DFT results

[r2SCAN] Hf in P63/mmc, interstitial Ag: magnetic moment of Ag = 0 μB, relaxation volume = 22.9 Å³, shortest Ag-Hf distance = 2.49 Å